formula; symmetry; case; theory; result
Co4Ni3Pt2Cu; #8; -; DFT-PBEsol; cell volume per atom 12 A^3/atom
CaAu2Al; #166; -; r²SCAN+D3(BJ)-ATM; formation enthalpy -0.7 eV atom⁻¹
Hf2As; P-62m; (10-10) surface, 12.5 Å film; DFT-HSE06; D(E) averaged from about 0.2 eV below to about 0.2 eV above E_F 0.460 states/eV per atom
(010)-oriented IrRhAl4 surface; #12; 7.1 Å film; DFT-r2SCAN; calculated band gap 0.0 eV